Simulation summary

Crystal, Space group, Theory, Cell volume per atom [A^3/atom]
zinc-blende gallium bismuthide, -, vdW-DF-cx, 32.9
Ru-Ir compound RuIr, "P-6m2, no. 187", MACE-MPA-0 (machine-learned potential), 14.1
HgZnSe2, P3m1, Stillinger-Weber (force field), 25.3
SiGe3, "Imm2, no. 44", Tersoff (force field), 21.9